CsK3Ag4F12 in P422 / LAK (remark: doubtful: it includes the strain energy of another functional's geometry) / ΔE_mix vs. I4/mcm CsAgF₃ and I4/mcm KAgF₃ 0.840 meV per atom
YZnSn in P63/mmc / r2SCAN+SOC / density of states within about 0.4 eV of the Fermi energy 0.174 states/eV per atom